Calculated properties

Sr12GeAs3N4 [Pm] (species: N2, start: crystal) was studied in r²SCAN, where its mass that the first step gives off as N2 equals 0.50 %.